[r2SCAN+rVV10] α-cristobalite SiO2(101) with 4.9 NH2 per nm², band of the Si-N stretch of NH2 bonded to Si (mixed with the motion of the slab's own bonds; 7 modes per cell), 1.6 nm² cell (remark: not checked against measurements; one of several forms of this termination): IR intensity per cell with the field normal to the surface = 1.9 km/mol
[rev-vdW-DF2] clean Si(001)-2×1, band of the Si-H stretch of SiH bonded to two Cl and Ge (one mode per cell) at the reacting site after the step SiH2Cl2(g) → SiHCl2* + H* (at neighbouring atoms of two dimers in one row (bare Ge and bare Ge)), 2.4 nm² cell (remark: not checked against measurements; the product may have lower forms): IR intensity per cell with the field normal to the surface = 12 km/mol